When the (001) surface of Sc2 Y3 (No. 15) (8.3 Å thick layer) is calculated with LDA, the work function is 3.3 eV.

We ran r²SCAN+SOC on the (110) surface of Zr2Pt3Si4 (Cmce) (10.1 Å film) and found that its work function is 4.6 eV.

When the (010) surface of Au1 Sb1 Sn4 (No. 15) (8.7 Å thick layer) is calculated with HSE06, the work function is 4.6 eV.

We ran AM05 on a (0001)-cut slab of Li2 Ni1 O2 (approx. thickness 10 Å, Na instead of the outermost Li) and found that its work function is 1.9 eV.

We ran r2SCAN on the (100) surface of As2 Cs1 Rh2 (No. 139) (8.0 Å thick layer) and found that its work function is 3.8 eV.

When the (001) surface of Ba1 Rh4 Sn6 (No. 121) (4.8 Å thick layer) is calculated with r²SCAN+SOC, the work function is 4.6 eV.

When a (100)-cut slab of Hf2 In5 (approx. thickness 10 Å, Tl instead of the outermost In) is calculated with HSE12, the work function is 3.8 eV.

When the (110) surface of Mo2 Pd1 V3 (No. 123) (8.7 Å thick layer) is calculated with SOGGA, the work function is 4.7 eV.

When the (010) surface of TiPtGe2 (Pmc21) (6.4 Å film) is calculated with r2SCAN, the work function is 4.8 eV.

When the (100) surface of Au3Ag2In (Pmmn) (4.8 Å film) is calculated with HSE06 (remark: doubtful), the work function is 4.5 eV.

When the (110) surface of CaZr4Zn5 (P4/mmm) (4.7 Å film) is calculated with r²SCAN+SOC, the work function is 3.7 eV.

We ran r2SCAN on the (100) surface of Cu1 Si2 Zr1 (No. 129) (7.4 Å thick layer) and found that its work function is 4.4 eV.

We ran r2SCAN on the (110) surface of Al3 Co2 Fe1 (No. 123) (8.0 Å thick layer) (remark: doubtful) and found that its work function is 4.7 eV.

We ran LDA on the (0001) surface of NiSe (P63/m) (7.5 Å film) and found that its work function is 4.9 eV.

When the (11-20) surface of Al4 Ir2 Rh1 Ti1 (No. 166) (6.4 Å thick layer) is calculated with r2SCAN (remark: not the ground state), the work function is 4.7 eV.

When the (100) surface of Ge2 Pb1 Sr2 (No. 65) (4.0 Å thick layer) is calculated with r2SCAN, the work function is 3.5 eV.